Calculated properties

We ran RPBE on a single S adatom on W(100) (remark: the same calculation in r2SCAN+rVV10 missed its lab check on barriers) and found that its adatom migration barrier for hopping in the most favorable direction is 0.549 eV and its hopping diffusion barrier E_hop along the next-easiest direction after the easiest is 0.638 eV. We ran DFT-PBEsol on a single C adatom on monolayer 1T-PtSe2 (remark: the same calculation in r2SCAN+rVV10 missed its lab check on barriers; the adatom is metastable, as it's lower once it enters or rearranges the surface; it may sink or react before it hops) and found that its adatom migration barrier for hopping in the most favorable direction is 1.708 eV. We ran r²SCAN+rVV10 on a single Cu adatom on the Al(111) surface whose outermost layer is one-quarter Ga (remark: not checked against measurements; the adatom is metastable, as it's lower once it enters or rearranges the surface; the added element's arrangement is assumed) and found that its adatom migration barrier for hopping in the most favorable direction is 0.103 eV and its activation barrier for atomic exchange between the adatom and the surface layer is 0.196 eV. When a N adatom on Au(100) is calculated with DFT-PBEsol (remark: the same calculation in r2SCAN+rVV10 missed its lab check on barriers), the adatom migration barrier for hopping in the most favorable direction is 0.307 eV. We ran RPBE on a single W adatom on the Ta(110) surface whose outermost layer is one-quarter Mo (remark: not checked against measurements; the added element's arrangement is assumed) and found that its adatom migration barrier for hopping in the most favorable direction is 1.273 eV and its activation barrier for atomic exchange between the adatom and the surface layer is 1.860 eV. When one Bi adatom on H/Si(100)-(2×1) with H–Si–Si–H dimers is calculated with HSE06//r²SCAN+rVV10 (remark: the same calculation in r2SCAN+rVV10 missed its lab check on barriers), the adatom migration barrier for hopping in the most favorable direction is 1.904 eV. When a single Pt adatom on Ir(111) under 1.5% of biaxial tension is calculated with r²SCAN+rVV10 (remark: not checked against measurements), the adatom migration barrier for hopping in the most favorable direction is 0.271 eV. We ran r²SCAN+rVV10 on a single Os adatom on Cu(111) (remark: this method missed its lab check on barriers) and found that its adatom migration barrier for hopping in the most favorable direction is 0.026 eV. We ran r²SCAN+rVV10 on an isolated Fe adatom on single-layer MoTe2 (remark: this method missed its lab check on barriers; assumes that the spin changes freely along the path) and found that its adatom migration barrier for hopping in the most favorable direction is 0.600 eV. We ran RPBE on a single Ge adatom on Co(0001) (remark: the same calculation in r2SCAN+rVV10 missed its lab check on barriers) and found that its adatom migration barrier for hopping in the most favorable direction is 0.025 eV. We ran r²SCAN+rVV10 on a H adatom on V(110) (remark: this method missed its lab check on barriers; the slab's magnetism may be an artefact) and found that its adatom migration barrier for hopping in the most favorable direction is 0.248 eV. We ran HSE06//r²SCAN+rVV10 on one Zn adatom on H/Ge(100)-(2×1) with H–Ge–Ge–H dimers (remark: the same calculation in r2SCAN+rVV10 missed its lab check on barriers) and found that its adatom migration barrier for hopping in the most favorable direction is 0.027 eV and its hopping diffusion barrier E_hop along the next-easiest direction after the easiest is 0.053 eV. We ran rev-vdW-DF2 on a single tantalum adatom supported on monolayer ZrS2 in the 1T phase (remark: the same calculation in r2SCAN+rVV10 missed its lab check on barriers) and found that its adatom migration barrier for hopping in the most favorable direction is 0.972 eV. When a single Ru adatom on monolayer h-BN under 1.5% of biaxial tension is calculated with DFT-PBEsol (remark: the same calculation in r2SCAN+rVV10 missed its lab check on barriers), the adatom migration barrier for hopping in the most favorable direction is 0.550 eV. We ran DFT-PBEsol on a single Pt adatom on monolayer 1T-SnS2 (remark: the same calculation in r2SCAN+rVV10 missed its lab check on barriers) and found that its adatom migration barrier for hopping in the most favorable direction is 1.705 eV. We ran RPBE on an individual Co adatom on Rh(111) at +3% (tensile) in-plane biaxial strain (remark: not checked against measurements) and found that its adatom migration barrier for hopping in the most favorable direction is 0.217 eV.